crystal	space group	system	theory	remark	result
manganese perrhenate (MnRe2O8)	C2/m	-	HSE	-	electronic permittivity 3.28; refractive index 1.81; birefringence 0.100; reflectance below the gap 0.083; electronic polarisability 16.5 Å³ per formula unit
Sr2AgF6	Cmce	at 300 K	r²SCAN	-	frequency below which heat is carried in 100 nm grains (50%) 52 cm-1; frequency below which heat is carried in 100 nm grains (90%) 218 cm-1
ordered W0.75Mo0.25S2	P-6m2	W 4f7/2 core level	HSE	-	binding energy from the valence band top 32.01 eV
Na5NpO6	C2/m	free carriers (electrons)	r²SCAN + SOC	The undoped crystal's own electrons and holes change the coefficient by 10 μV/K or more up to 10¹⁹ per cm³ at 600 K and up to 10²⁰ at 900 K, and the second set's often at heavier doping and lower temperature too. Those values, of which some even have their sign reversed, hang on the gap, and on giving electrons and holes the same relaxation time. r2SCAN usually makes a gap too narrow. HSE06 gives these bands a gap of 2.94 eV; The electrons are so heavy that they may hop rather than move in bands, which the calculation assumes	Seebeck coefficient at 900 K (doping 1e+18 per cm³) 756 μV/K; Seebeck coefficient at 900 K (doping 1e+19 per cm³) 786 μV/K; Seebeck coefficient at 900 K (doping 1e+20 per cm³) -90 μV/K; Seebeck coefficient at 900 K (doping 1e+21 per cm³) -211 μV/K
lithium gadolinium tetraphosphate (LiGdP4O12)	C2/c	-	r²SCAN	-	vibrational free energy (50 K) 98 meV/atom; vibrational free energy (100 K) 97 meV/atom; vibrational free energy (200 K) 89 meV/atom; vibrational free energy (298 K) 76 meV/atom; vibrational free energy (600 K) 6 meV/atom; vibrational free energy (1000 K) -137 meV/atom
Pb2HgCrO6	P-1	-	r²SCAN+rVV10 and r²SCAN	-	hole Frohlich coupling 4.64; hole polaron binding 166 meV; mean longitudinal polar phonon 33 meV
Rb3Mn2Br2Cl5	I4/mmm	-	r²SCAN+U+rVV10	-	rms displacement at 298 K (Cl, c) 0.156 Å; rms displacement at 298 K (Cl, perpendicular to c) 0.142 Å
SrTb2O4	Pnma	-	r²SCAN	-	highest polar longitudinal frequency 622 cm-1